First-principles data

optB88-vdW//rev-vdW-DF2 predicts that the reaction MoCp(CO)2(NO)* → MoCp(CO)2* + NO* on Mo(321) precovered with 6.6 CO per nm² (A = 1.67 nm²) (remark: the same calculation in rev-vdW-DF2 missed its lab check on clean surfaces' barriers; the saddle has no imaginary mode on a rigid slab; the layer rearranges into a higher form than its reference, and a lower one may exist) has an ETS − EIS, with the adsorbed reactant as initial state of 0.71 eV and an Ea,app (from the gas-phase reactant) of -4.03 eV. r²SCAN+rVV10//rev-vdW-DF2 predicts that the reaction CH3C(CH2)CH2* → tmm* + H* on Al-terminated NiAl(100) (tmm: trimethylenemethane) (remark: the same calculation in rev-vdW-DF2 missed its lab check) has an ETS − EIS, with the adsorbed reactant as initial state of 0.86 eV. optB88-vdW//rev-vdW-DF2 gives the reaction Ir(EtCp)(chd)* → Ir(chd)* + (EtCp)* on Ir(111) precovered with 5.6 CO per nm² (1.61 nm² cell, chd: 1,3-cyclohexadiene) (remark: the same calculation in rev-vdW-DF2 missed its lab check on clean surfaces' barriers; DFT didn't follow the whole path; the saddle is mainly another motion than the bond's breaking) an ETS − EIS, with the adsorbed reactant as initial state of 0.75 eV. rev-vdW-DF2 predicts that the reaction Co(tmeda)Cl2* → CoCl2* + tmeda* on Si-terminated CoSi2(111) precovered with 6.1 I per nm² (1.49 nm² cell, tmeda: tetramethylethylenediamine) (remark: this method missed its lab check on clean surfaces' barriers; an adsorbed state may be short-lived; the layer rearranges into a higher form than its reference, and a lower one may exist; the search may have missed a lower arrangement of the layer; getting through the layer probably has a higher barrier) has an ETS − EIS, with the adsorbed reactant as initial state of 0.22 eV. r²SCAN+rVV10//rev-vdW-DF2 gives adsorbed HCOOH splitting into adsorbed HCO and OH on Rh(111) predosed with 1.9 (EtCp) per nm² (A = 1.57 nm²) (remark: the same calculation in rev-vdW-DF2 missed its lab check on clean surfaces' barriers; the slab's lower magnetic state isn't used) an ETS − EIS, with the adsorbed reactant as initial state of 0.36 eV and a reverse reaction barrier with respect to separately adsorbed products of 0.73 eV. r²SCAN+rVV10//rev-vdW-DF2 predicts that the reaction Ru(Me-amd)2(CO)2* → Ru(CH3NC(CH3)NCH2)(Me-amd)(CO)2* + H* on Ru(0001) precovered with 5.7 CO per nm² (1.59 nm² cell, Me-amd: N,N'-dimethylacetamidinate) (remark: the same calculation in rev-vdW-DF2 missed its lab check on clean surfaces' barriers) has an ETS − EIS, with the adsorbed reactant as initial state of 0.64 eV and an Ea,app (from the gas-phase reactant) of -4.62 eV. r²SCAN+rVV10//rev-vdW-DF2 predicts that the reaction Al(CH3)2Cl* → Al(CH3)2* + Cl* on Al-terminated RuAl(100) precovered with 1.9 tmm per nm² (1.07 nm² cell, tmm: trimethylenemethane) (remark: the same calculation in rev-vdW-DF2 missed its lab check on clean surfaces' barriers; the barrier may be too high, as the path starts above the reactants' lowest state; the program warned about an electronic state) has an ETS − EIS, with the adsorbed reactant as initial state of 0.79 eV, an Ea,app (from the gas-phase reactant) of -1.21 eV and an ETS(covered) − ETS(clean), both relative to the gas phase of 0.07 eV.